First-principles data

When a C atom (bonded to 2 H, C and Ga; one of 2 alike) of intact adsorbed GaEt3 on HfO2(001) (monoclinic, clean surface) (at a coverage of 0.95/nm²) is calculated with r2SCAN ΔSCF on r2SCAN+rVV10 geometries (remark: its lab check passed, but had no case like this; the surface is metastable, as it has a lower form), the BE(C 1s) relative to E_vac of the surface prior to adsorption (single-line experimental calibration) is 288.89 eV.